First-principles data

PBE0-D3(BJ)//ωB97X-D3(BJ) run on gas-phase dissociation tBuCHO → tBu + HCO, parent molecule: 2,2-dimethylpropanal (remark: not checked against measurements) finished: BDE(0 K) = 3.26 eV
r²SCAN-D4//ωB97X-D3(BJ) run on gas-phase dissociation Zr(vinyl)Cl3 → Zr(vinyl)Cl2 + Cl (remark: not checked against measurements) finished: BDE(0 K) = 4.93 eV
CCSD(T)//ωB97X-D3(BJ) run on gas-phase dissociation NiMe2 → NiMe + CH3 (remark: not checked against measurements; a ground state's spin is unsure) finished: BDE(0 K) = 1.83 eV
CCSD(T)//ωB97X-D3(BJ) run on gas-phase dissociation MoO2EtCl → MoO2Cl + C2H5 (remark: not checked against measurements; some of this molecule's thresholds have a large triples correction) finished: BDE(0 K) = 2.88 eV
B2GP-PLYP-D3(BJ)//ωB97X-D3(BJ) run on the gas-phase dissociation Ga(NMe2) → Ga + NMe2 (remark: not checked against measurements) finished: BDE(0 K) = 3.20 eV
B2GP-PLYP-D3(BJ)//ωB97X-D3(BJ) run on gas-phase dissociation HfCl3(Me-amd) → HfCl3 + Me-amd, Me-amd: N,N'-dimethylacetamidinato (remark: not checked against measurements) finished: BDE(0 K) = 5.44 eV
ωB97M-V//ωB97X-D3(BJ) run on vapor-phase elimination of atomic Cl from ScCl₃(PH₃) to give ScCl₂(PH₃) (remark: not checked against measurements; unsure, as CCSD(T) disagrees) finished: BDE(0 K) = 5.15 eV
PBE0-D3(BJ)//ωB97X-D3(BJ) run on vapor-phase elimination of atomic O from NbO₂(OH) to give NbO(OH) (remark: not checked against measurements) finished: BDE(0 K) = 6.58 eV